Calculated properties

We ran DFT (r2SCAN) on an O atom (bonded to 1 In, 1 Ga and 1 Zn; 2.66 Å from the defect) at an O vacancy (charge +2; the missing O was bonded to 2 Ga and 1 Zn; nearest metals Ga at 1.8 Å, Zn at 2.0 Å, Ga at 2.1 Å, Ga at 3.3 Å and Ga at 3.7 Å) in low-density a-InGaZnO4 (ρ = 5.53 g/cm³) (remark: such values missed their lab check; a learned potential made the glass) and found that its ¹⁷O quadrupolar coupling constant C_Q is -4.83 MHz and its ηQ is 0.72.